Calculated properties

| Compound | System | Method | Remark | Result |
|---|---|---|---|---|
| the gas-phase dissociative electron attachment e⁻ + Mo(EtCp)(NO) → Mo(NO) + EtCp⁻ | - | r²SCAN-D4//ωB97X-D3(BJ) | not checked against measurements; a ground state's spin is unsure | thermodynamic threshold (T = 0 K) 1.82 eV |
| Si(111):Br | reaction H2(g) + Br* → H* + HBr(g) (exchange with a surface group; the two bonds swap partners) at a surface Si atom, 1.15 nm² cell | transition-state theory on HSE06-D3(BJ)//r²SCAN+rVV10 with a ωB97M-V cluster correction | not checked against measurements; a higher saddle may lie on the way | log10(rate/s⁻¹) per free site from the gas at 1 Torr, 400 °C -14.6; log10(rate/s⁻¹) per free site from the gas at 1 Torr, 600 °C -10.3; log10(rate/s⁻¹) per free site from the gas at 1 Torr, 800 °C -7.6; log10(rate/s⁻¹) per free site from the gas at 1 Torr, 1000 °C -5.8 |
| bcc Mo(110) / Ta-terminated CuAl2-type Ta2Si(110) junction | listed from the bottom up, matched at 10:3 surface cells, strained by up to 2%, each crystal's close-packed rows turned from the last one's by 1° | r²SCAN + Landauer transport | this method missed its lab check on sharp joins of pure metals; an idealized interface | resistance–area product (RA) 2.78 fΩ m²; mean electron reflectivity seen from the lower Mo 80.6 %; mean electron reflection probability, upper Ta2Si side 46.8 %; area-normalized Landauer conductance 0.2295 ×10¹⁵ S/m² |
| H3O⁺-promoted hydrolysis of the Si–N bond of the Si3N4 model cluster Si(OH)3-N(SiH3)2 in water | 3 further explicit waters, etchant at 1 mol/L, associative path | PBE0-D3(BJ)/SMD//B3LYP-D4 | this method missed its lab check; ωB97M-V's Si-N barriers are far below those from measured etch rates | overall free-energy barrier ΔG‡ (25 °C, largest climb from the reactants or any earlier minimum) 74.0 kJ/mol; log10 of the Eyring rate constant per bond (s⁻¹) at 25 °C and 1 M etchant -0.2 |